SnPBr in P3m1, at 2 GPa by rVV10 (remark: without LO-TO splitting) → maximum zone-center phonon frequency (no LO-TO splitting) 300 1/cm
cubic NiCu₃ in Pm3̄m, on the lattice of PtCu3 by CHGNet 0.3.0 (machine-learned potential) (remark: without LO-TO splitting) → maximum zone-center phonon frequency (no LO-TO splitting) 151 1/cm
hexagonal NbSnS₄ in P6̄m2 by rVV10 (remark: without LO-TO splitting) → maximum zone-center phonon frequency (no LO-TO splitting) 354 1/cm
Fe5Pd2PtNi2 in P4mm by PET-OMat-S (machine-learned potential) (remark: without LO-TO splitting) → maximum zone-center phonon frequency (no LO-TO splitting) 267 1/cm
orthorhombic Be₃CuO₄ in Amm2 by SevenNet-0 (machine-learned potential) (remark: without LO-TO splitting) → maximum zone-center phonon frequency (no LO-TO splitting) 770 1/cm
1T-hafnium diselenide in P3̄m1 by DFT-LDA (remark: without LO-TO splitting) → maximum zone-center phonon frequency (no LO-TO splitting) 220 1/cm
tetragonal ScCu₂ in I4/mmm, +1.6% biaxial strain in the (001) plane, other dimensions held by GGA-PBE (remark: without LO-TO splitting) → maximum zone-center phonon frequency (no LO-TO splitting) 242 1/cm
monoclinic ScTaO₄ (scandium tantalate) in P2₁ by GGA-PBEsol (remark: without LO-TO splitting) → maximum zone-center phonon frequency (no LO-TO splitting) 811 1/cm
tetragonal TaMoGeSi₃ in P4mm by PET-OMat-S (machine-learned potential) (remark: without LO-TO splitting) → maximum zone-center phonon frequency (no LO-TO splitting) 361 1/cm
Ag5PS4I2 in Amm2, +1% biaxial strain in the (001) plane by PET-OMat-S (machine-learned potential) (remark: without LO-TO splitting) → maximum zone-center phonon frequency (no LO-TO splitting) 480 1/cm
trigonal In₂GaN₃ in P3̄m1 by PW91 (remark: without LO-TO splitting) → maximum zone-center phonon frequency (no LO-TO splitting) 530 1/cm
rhombohedral In₂CO in R3̄m by GGA-PBEsol (remark: without LO-TO splitting) → maximum zone-center phonon frequency (no LO-TO splitting) 484 1/cm
cubic SnSiO₄ in F4̄3m, on the lattice of TiSiO4 by GGA-PBEsol (remark: without LO-TO splitting) → maximum zone-center phonon frequency (no LO-TO splitting) 1220 1/cm
tetragonal BaSr₂Hf₃O₉ in P4/mmm by MACE-MPA-0 (machine-learned potential) (remark: without LO-TO splitting) → maximum zone-center phonon frequency (no LO-TO splitting) 802 1/cm
Mo2SeS3, sheet, -1.6% biaxial strain in its plane by DFT-LDA (remark: without LO-TO splitting) → maximum zone-center phonon frequency (no LO-TO splitting) 468 1/cm
TiTaAl6 in P4/mmm by PET-OMat-S (machine-learned potential) (remark: without LO-TO splitting) → maximum zone-center phonon frequency (no LO-TO splitting) 351 1/cm